KNaLi2Te2 (Pmma) by MS2 (remark: doubtful: it includes the strain energy of another functional's geometry) → formation enthalpy -1.08 eV atom⁻¹
TiNbSiGe (Pmmn) by BLYP (remark: doubtful: it includes the strain energy of another functional's geometry) → formation enthalpy -0.20 eV atom⁻¹
GeBiSbTe4 (R3m), 2D sheet, layer count 1 by rev-vdW-DF2 → formation enthalpy -0.09 eV atom⁻¹
chalcopyrite copper aluminum diselenide by PBEsol → formation enthalpy -0.61 eV atom⁻¹
AlNbTe4 (P2/m) by PBE+D3(BJ) → formation enthalpy -0.29 eV atom⁻¹
CuSnO2 (P4mm) by PBE+D3 (remark: doubtful: it includes the strain energy of another functional's geometry) → formation enthalpy -0.82 eV atom⁻¹
SnGeSe3S (Pm) by LDA → formation enthalpy -0.29 eV atom⁻¹
Cd4HgSe5 (Imm2) by PBE (remark: doubtful: it includes the strain energy of another functional's geometry) → formation enthalpy -0.54 eV atom⁻¹